Ge at the Σ11 (113)[1-10] symmetric tilt grain boundary of fcc Cu, areal solute density 1/0.85 nm⁻² | RPBE (remark: only its sign in r2SCAN was checked against measurements) | free-surface minus interface segregation energy per solute atom (Rice-Wang, negative = embrittling), with the most stable site on either fracture surface -0.61 eV